Compound, Case, Method, Mean distance from cadmium to the coordinated fluorine atoms [Å], Mean Cd–O(aqua) distance [Å], Number of H-bonds donated by the solute to the outer waters, Total number of HBs accepted from the outer solvating waters
aqueous [CdF3(H2O)3]⁻, "octahedral, singlet", B3LYP-D4/C-PCM with 12 explicit outer waters, 2.274, 2.358, 6, 9